Simulation summary

compound  symmetry  theory  remark  formation energy [eV per atom]
RuNi3Ge2  P4mm, No. 99  DFT-LDA  -  -0.3
MoSn2Se6  C2/m, No. 12  r²SCAN  doubtful: it includes the strain energy of another functional's geometry  -0.4
Zr2AgIn  Pmmm, No. 47  LAK  -  -0.1
CsLaTe2O8  P-3m1, No. 164  GGA-PBEsol  -  -1.6